DFT results

| Compound | Space group | Method | ε_elec from r2SCAN |
|---|---|---|---|
| monoclinic Ac₂MgHfS₆ | P2₁/c, #14 | r²SCAN | 6.36 |
| orthorhombic Ac₃AlO₆ | Cmc2₁, #36 | r²SCAN | 3.70 |
| tetragonal In₂TeS₄ | I4/m, #87 | r²SCAN | 7.31 |
| defect chalcopyrite cadmium indium telluride | I-4, #82 | r²SCAN | 8.45 |
| pyrochlore cadmium pyrotantalate | - | r²SCAN | 5.14 |
| monoclinic CuPSe₂ | P2₁/c, #14 | r²SCAN | 9.65 |
| tetragonal ordered Ga₀.₅Al₀.₅Sb | I-42d, #122 | r²SCAN | 12.34 |
| monoclinic Ca₂MoTeO₈ | P2, #3 | r²SCAN | 3.86 |
| trigonal ordered Mg₀.₅Cd₁.₅Sb₄SiBr₈ | P3m1, #156 | r²SCAN | 5.41 |
| monoclinic BiAl₅Si₂Te₄ | C2/m, #12 | r²SCAN | 8.77 |
| beta-pentalithium aluminate | - | r²SCAN | 2.66 |
| monoclinic RbCu₂PaS₄ | C2/m, #12 | r²SCAN | 6.05 |
| orthorhombic LaCuTe₂ | Pnma, #62 | r²SCAN | 9.69 |
| Li5AgO4 | Fddd | r²SCAN | 4.03 |
| monoclinic Mg₂SnSe₃ | C2/c, #15 | r²SCAN | 9.96 |
| CuAl3PN5 | P-421m | r²SCAN | 4.94 |
| rhombohedral NaLiTlMgSbSe₄ | R3m, #160 | r²SCAN | 8.76 |
| orthorhombic RbAgZrS₃ | Cmcm, #63 | r²SCAN | 6.60 |
| orthorhombic CsAgHfSe₂S | Pnma, #62 | r²SCAN | 6.58 |
| cubic lead(II) oxide | P2₁3, #198 | r²SCAN | 6.11 |
| trigonal MgPdTeO₆ | P321, #150 | r²SCAN | 7.01 |
| orthorhombic ordered In₀.₅Ga₀.₅N | Pna2₁, #33 | r²SCAN | 6.64 |
| beta-zinc tetraborate | - | r²SCAN | 3.13 |
| tetragonal lithium thioindate | I4₁/amd, #141 | r²SCAN | 6.78 |